DFT results

WC run on Sc2WMo (P4mm) finished: density of states within about 0.2 eV of the Fermi level = 0.789 states/eV per atom, mean Fermi velocity = 3.267 10⁵ m/s
DFT-LDA run on AlIn4N3As2 (#8), uniaxially strained by -2% along [010] finished: density of states within about 0.2 eV of the Fermi level = 0.104 states/eV per atom
DFT (PBEsol) run on NiAg5In4 (C2/m), +2.4% biaxial strain in the (001) plane, other dimensions held finished: density of states within about 0.2 eV of the Fermi level = 0.453 states/eV per atom, mean in-plane stress, positive in tension = 3.556 GPa
r2SCAN+SOC run on Ta5Sc (#8), pressurized to 1 GPa finished: density of states within about 0.2 eV of the Fermi level = 0.977 states/eV per atom